Calculated properties

Formula	Symmetry	System	Theory	Remark	Electron effective mass [m_e]	experiment
ilmenite cadmium metatitanate	R-3, #148	-	mBJ	-	2.82	-
rock-salt TlCl	Fm-3m	-	DFT (PBE)	-	0.37	TlCl (phase not stated): electron mass = 0.551 m_e (polaron mass, at 5 K or lower, cyclotron resonance)
orthorhombic KLaTi2O6	Amm2, #38	-	DFT (r2SCAN)	-	0.69	-
SrPbTi2O6	Imm2	+3% uniaxial strain along [001], other dimensions held	DFT (PBE)	-	0.95	-
TaNbO5	Pm	-	DFT (PBEsol)	doubtful	0.54	-
tetragonal CdZnS2	P-4m2, #115	uniaxial [110] strain of +1%	DFT (PBEsol)	-	0.15	-
GaBAs2	P-4m2	-	DFT (r2SCAN)	-	0.25	-
tetragonal Na4BaS2Cl2	P4/mmm, #123	-	DFT (PBEsol)	-	0.36	-
cubic SnSiO4	F-43m, #216	-	DFT (PBE)	-	0.48	-
orthorhombic Cd5S4Se	Imm2, #44	-	DFT (PBEsol)	-	0.10	-
trigonal Hf3SnS8	P-3m1, #164	-	rev-vdW-DF2	-	0.58	-
orthorhombic Mg2SnSiN4	Ama2, #40	-	DFT-LDA	-	0.23	-
hexagonal Cs3HBr2	P-6m2, #187	-	DFT (r2SCAN)	-	0.44	-
14H-carborundum	P3m1, #156	pressurized to 7.5 GPa	GFN1-xTB (tight binding)	-	0.63	SiC (alpha, wurtzite, P63mc) at ambient pressure: electron mass = 0.6 m_e (300 K)
cubic cobalt sulfoantimonide	P213, #198	uniaxial [001] strain of -1.5%	DFT (PBE)	-	3.26	-
trigonal MgCdZnO3	P3m1, #156	biaxial ε_∥ = -1%, (0001) plane	DFT (PBEsol)	-	0.20	-